Computed values

## perovskite SrHfO₃ with 1 Zn and 2 Ta both substituting for Hf per 8 formula units, lowest-energy ordering found, zero-stress cell, space group P1̄, pseudocubic lattice parameters a ≤ b ≤ c, single domain at 0 K under fixed strain
PBEsol results
remark: the same calculation in r2SCAN+rVV10 missed its lab check
smallest principal value of the zero-frequency dielectric tensor: 31.3
intermediate principal static relative permittivity: 34.1
static dielectric constant κ along the highest-permittivity principal axis: 40.7

## silicon-I, nearest-neighbor Bi_{Si}–Cᵢ pair, most stable configuration of each charge state
DD-r²SCAN results
minimum principal component of the elastic dipole tensor, charge state +1, Fermi level at the valence band maximum (positive for expansion): 6.1 eV
elastic dipole tensor, middle principal component, q = +1, E_F at VBM, positive if the defect expands the lattice: 13.9 eV
largest elastic dipole eigenvalue at charge +1, Fermi energy at the valence-band maximum (positive if the lattice expands): 25.4 eV

## gaseous SiMe3I, name: iodotrimethylsilane
binary-encounter-Bethe (BEB) theory on G0W0 levels//ωB97X-D3(BJ) results
remark: not checked against measurements
total ionisation cross section σ_ion for 10 eV electrons: 0.224 Å²
total ionisation cross section σ_ion for 12 eV electrons: 1.36 Å²
total ionisation cross section σ_ion for 15 eV electrons: 3.73 Å²
total ionisation cross section σ_ion for 20 eV electrons: 8.36 Å²
total ionisation cross section σ_ion for 30 eV electrons: 14.3 Å²
total ionisation cross section σ_ion for 50 eV electrons: 18.3 Å²

## Si₀.₅Ge₀.₅ (100) (2×1) dimer-reconstructed surface, one H per dimer atom, with 0.8 extra O/nm², recoil ejection of SiHO from the surface, kick along the outward normal to the group SiHO as a whole with ligands that it shared with its neighbours, which has 1 Si-Si, 1 Si-Ge and 1 O-Si bonds to the surface and whose Si lies 1.38 Å below the highest atom, 1.22 nm² cell at 0 K
r²SCAN+rVV10 on r²SCAN geometries results
remark: not checked against measurements
unrelaxed binding energy of SiHO (cost of removal as a neutral unit, all atoms fixed): 7.55 eV

## clean nickel (111) surface, ordered monolayer of the carboxylic acid C13H10O2 (R-COOH → RCOO* + ½ H2, R = biphenyl-4-yl)
r²SCAN+rVV10 on rev-vdW-DF2 geometries results
remark: this kind of calculation missed its lab check
energetically most favorable coverage on a per-molecule basis (out of 3.21, 3.85 and 4.81): 4.81 molecules/nm²

## reaction 3 NiSi(s) + Ni(PF3)4(g) → 2/3 Ni5P4(s) + 2/3 NiP2(s) + 3 SiF4(g)
rev-vdW-DF2 results
remark: this method missed its lab check, putting depositions too far uphill
free energy of reaction, ΔG_r, at 200 °C and a partial pressure of 1 bar for each gas: -10.24 eV
free energy of reaction, ΔG_r, at 300 °C and a partial pressure of 1 bar for each gas: -10.48 eV
free energy of reaction, ΔG_r, at 400 °C and a partial pressure of 1 bar for each gas: -10.72 eV

## clean rhodium (111) surface, ordered monolayer of the phosphonic acid C8H19O3P (R-PO(OH)2 → RPO3* + H2, R = octyl)
r²SCAN+rVV10 on rev-vdW-DF2 geometries results
remark: this kind of calculation missed its lab check
energetically most favorable coverage on a per-molecule basis (out of 3.22, 4.02 and 4.6): 4.02 molecules/nm²

## α-cristobalite SiO2(101) with 4.9 F per nm², ligand transfer F* + Al(C2H5)3 → C2H5* + AlF(C2H5)2, which hands C2H5 to a top Si atom (originally bonded to 3 O and 1 F), 1.63 nm² cell
rev-vdW-DF2//r²SCAN+rVV10 results
remark: r2SCAN+rVV10 missed its lab check on barriers; a higher saddle may lie on the way
intrinsic barrier from the adsorbed state: 0.77 eV
E_TS − E_separated reactants: 0.23 eV
reverse barrier from the adsorbed products: 1.50 eV
max_(i<j) (E_j − E_i) along the reaction path, including desorption: 0.77 eV

## baddeleyite-type hafnium oxide, nearest-neighbor Sn_{Hf}–W_{Hf} pair, most stable configuration of each charge state
r2SCAN results
remark: not checked against measurements
minimum principal component of the elastic dipole tensor, charge state +2, Fermi level at the valence band maximum (positive for expansion): -11.4 eV
elastic dipole tensor, middle principal component, q = +2, E_F at VBM, positive if the defect expands the lattice: -5.2 eV
largest elastic dipole eigenvalue at charge +2, Fermi energy at the valence-band maximum (positive if the lattice expands): 2.6 eV

## one Sc atom on free-standing monolayer 1H-WS2 with two neighbouring S vacancies in the upper face
RPBE on r²SCAN+rVV10 geometries results
remark: the same calculation in r2SCAN+rVV10 missed its lab check
E_ads at the most favorable site, referenced to the isolated atom, positive for binding: 4.16 eV
transition-state energy for penetration relative to the free atom: 1.23 eV
energy change from an adatom on the pristine sheet to the most stable site: -2.98 eV
energy relative to an adatom on the pristine sheet at the transition state for passing through: 2.41 eV

## amorphous In-Zn oxide (In:Zn = 1:2), In atom (with a share of the trapped electrons; neighbours O at 2.14, 2.22, 2.24 and 2.46 Å; nearest metal Zn at 2.69 Å; 2.37 Å from the defect) at an O vacancy (charge 0; the missing O was bonded to 1 In and 3 Zn; nearest metals Zn at 1.7 Å, In at 2.4 Å, Zn at 2.4 Å, Zn at 2.7 Å and Zn at 3.0 Å)
r2SCAN results
remark: such values missed their lab check, which had only other elements; a learned potential made the glass
C_Q (e²qQ/h) of ¹¹⁵In: -325 MHz
electric-field-gradient (EFG) asymmetry η: 0.30

## Al3Ti (space group I4/mmm), interstitial C next to a vacancy of Al, vacancy on the 4d Al site, D022 structure
r²SCAN + defect scattering theory results
remark: not checked against measurements
isotropic average of the dilute-limit defect resistivity per at.%: 24.8 μΩ cm per at.%
Δρ_0,a/c in the dilute limit: 23.9 μΩ cm per at.%
out-of-plane (c-axis) residual resistivity per at.%, dilute limit: 26.7 μΩ cm per at.%

## hafnium diboride (HfB₂) (space group P6/mmm), bismuth diffusing by the vacancy mechanism, substitutional on the Hf site, paired with a Hf vacancy, chemical potentials limited by the elemental phases or spontaneous vacancy formation, competing compounds neglected
PBEsol on r²SCAN geometries results
remark: the same calculation in r2SCAN missed its lab check; may not be converged with the cell's size; an upper bound; diffusion in real samples may be far faster
Q with thermal equilibrium vacancies (Hf-rich limit): 10.61 eV
Q with thermal equilibrium vacancies (B-rich limit): 7.38 eV

## hawleyite (cadmium sulfide), point defect Rh_{Cd}, chemical potentials referenced to the elemental phases
HSE06 results
remark: a hybrid suits this metal reservoir poorly; not checked against measurements
defect formation energy at mid-gap: 1.75 eV
equilibrium charge state for a mid-gap Fermi level: 0.00 e
E_f(q = +2, E_F = E_VBM): 1.19 eV
E_f(q = +1, E_F = E_VBM): 1.29 eV
E_f(q = 0, E_F = E_VBM): 1.75 eV

## non-crystalline LaAlO₃, reaction Al-O + H2 → Al-H + H-O of one molecule with one Al-O bond, at one 1.76 Å bond chosen for a low-energy saddle point, where the Al under attack has 4 O neighbours and the leaving O has 1 Al and 3 La, its other bonds lying at 84°, 123° and 131° to this one
transition-state theory on r²SCAN+rVV10 results
remark: not checked against measurements; a learned potential made the glass; other bonds change too; the search is unsure in glasses with a metal; includes the molecule's move from another atom, where it may react more easily; the attacked bond doesn't fully break; a higher saddle may lie on the way; no tunnelling or back reaction
lg k at 400 °C (rate constant k in s⁻¹, reactant molecule already beside the bond): 6.4
lg k at 900 °C (rate constant k in s⁻¹, reactant molecule already beside the bond): 8.8

## diamond-cubic germanium (space group Fd3̄m), nearest-neighbor N_{Ge}–Sn_{Ge} pair, total magnetic moment 1 μB for q = 0 and 0 μB for q = -1
HSE06 results
remark: one vibration describes it poorly; such values missed their lab check
ħΩ (charge 0, 0/-1 configuration coordinate): 23 meV
Huang–Rhys factor in charge state -1, starting from the geometry of charge state 0: 10
ħΩ (charge -1, 0/-1 configuration coordinate): 15 meV

## IrO2 (space group P42/mnm), C migration by the interstitial mechanism, at rest C takes a site of O and pushes that atom out, in the fastest direction, along [001], under 1 bar each of CH4 and H2, as if the solution stayed dilute and no compound formed
r²SCAN+rVV10 + harmonic transition-state theory on rescaled r²SCAN geometries and vibrations results
remark: not checked against measurements
log₁₀ of the permeability Φ (atoms m⁻¹ s⁻¹) at 100 °C: -61.2
log₁₀ of the permeability Φ (atoms m⁻¹ s⁻¹) at 400 °C: -21.6
log₁₀ of the permeability Φ (atoms m⁻¹ s⁻¹) at 800 °C: -3.1

## wurtzite GaN (space group P63mc), interstitial N next to interstitial N, charge 0, C1 symmetry, local vibrational mode: the 3rd highest of 7 found about its light atoms
r2SCAN results
¹⁴N → ¹⁵N isotope shift of the harmonic frequency with both defect N atoms substituted: -19.9 1/cm
harmonic isotopic shift on substituting ¹⁵N for ¹⁴N at a site 1.36 Å from the defect's N: -13.8 1/cm

## gaseous CaC15H39N3OSi2, the monomer of Ca2(C9H21N2O)2(hmds)2 (C9H21N2O has SMILES CCC([O-])(CN(C)C)CN(C)C), from the crystal with space group Pbca, 4 formula units per primitive cell, hypothetical packing copied from the Sr analogue
rev-vdW-DF2 results
molecular dipole moment: 6.40 D

## bare Pd(111), ordered monolayer of the carboxylic acid C9H18O2 (R-COOH → RCOO* + ½ H2, R = octyl), 4.36 molecules per nm², 2 per cell
optB88-vdW on rev-vdW-DF2 geometries results
remark: not checked against measurements; r2SCAN+rVV10's magnetism here may be an artefact; noisy by about 0.05 eV
Φ_bare: 5.57 eV

## isolated Zr adatom on Ir(100)
transition-state theory on PBEsol with r²SCAN+rVV10's prefactor results
remark: the same calculation in r2SCAN+rVV10 missed its lab check on barriers; the prefactor is assumed, and may be tenfold off
site-exchange rate per path with a top-layer atom, 25 °C: 4.1e-19 s⁻¹
site-exchange rate per path with a top-layer atom, 100 °C: 6.3e-13 s⁻¹
site-exchange rate per path with a top-layer atom, 250 °C: 7.2e-06 s⁻¹
site-exchange rate per path with a top-layer atom, 400 °C: 0.058 s⁻¹

## one H2S molecule on free-standing monolayer 1H-MoS2 with a vacancy of one Mo and all its six S neighbours, dissociated and chemisorbed
HSE06-D3(BJ) on r²SCAN+rVV10 geometries results
remark: one such state, which may not be the lowest
net spin magnetisation: 2 μ_B
μ_anti,max (PAW sphere): 0.59 μ_B
largest site-projected magnetic moment, absolute value within its PAW sphere: 0.86 μ_B
computed Γ-point energy gap E_g in a supercell with 74 sheet atoms: 0.96 eV

## amorphous Ga-Zn oxide (Ga:Zn = 5:1), Ga atom (bonded to 4 O; 3.28 Å from the defect) at an O vacancy (charge 0; the missing O was bonded to 2 Ga and 1 Zn; nearest metals Ga at 1.2 Å, Ga at 1.6 Å, Zn at 2.5 Å, Ga at 3.1 Å and Ga at 3.3 Å)
r2SCAN results
remark: not checked against measurements; a learned potential made the glass; with the core hole its sign may differ
Ga 1s BE shift (initial state only) vs. mean Ga BE of the defect-free film: 0.14 eV
initial-state chemical shift of the Ga 1s XPS binding energy from the same atom's defect-free value: -0.12 eV

## the gas-phase protolysis PtF6 + CH3OH → Pt(CH3O)F5 + HF
ωB97X-D3(BJ) results
remark: a species has a lower, rearranged form
r_Pt–O (new bond in product 1): 1.99 angstrom
Mayer's bond order for the new platinum-oxygen bond in the first-listed product: 0.63
first product's Hirshfeld charge on platinum: 0.91 e